Calculated properties

TiNbCN (C2/m), (100) facet, 8.7 Å film by PBEsol => surface energy per unit area 1.64 J/m²
Pb2O3 (P2_1/c), (001) facet, 10.8 Å film by LDA (remark: doubtful: it includes the strain energy of another functional's geometry) => surface energy per unit area 0.83 J/m²
Hf4AuZnN2 (P-6m2), (11-20) facet, 6.4 Å film by PET-MAD-S 1.6 (machine-learned potential) => surface energy per unit area 1.93 J/m²
alpha-Ga2O3, (0001) facet, 6.7 Å film by PBEsol => surface energy per unit area 1.02 J/m²
Pd2Au3Sn2 (C2/m), (110) facet, 9.8 Å film by r2SCAN => surface energy per unit area 0.75 J/m²
CuCd2InS4 (I-42m), (100) facet, 8.5 Å film by PBEsol => surface energy per unit area 0.94 J/m²
La2CoPtGe4 (Amm2), (010) facet, 8.6 Å film by PBEsol => surface energy per unit area 1.34 J/m²
CrTi2MoN4 (P3m1), (11-20) surface, 5.6 Å film by HSE06 (remark: doubtful: it includes the strain energy of another functional's geometry) => surface energy per unit area 1.80 J/m²
Mg2Pd3Zn4 (C2/m), (010) facet, 7.8 Å film by MS-PBEl (remark: doubtful: it includes the strain energy of another functional's geometry) => surface energy per unit area 1.26 J/m²
Nb2Ni3Si Laves phase, (10-10) facet, 4.2 Å film by LDA (remark: doubtful: it includes the strain energy of another functional's geometry) => surface energy per unit area 2.77 J/m²
β-TiCu3, (100) facet, 6.4 Å film by HSE06 (remark: doubtful: it includes the strain energy of another functional's geometry) => surface energy per unit area 1.84 J/m²
WInO4 (Cmmm), (010) facet, 3.5 Å film by SevenNet-0 (machine-learned potential) => surface energy per unit area 0.63 J/m²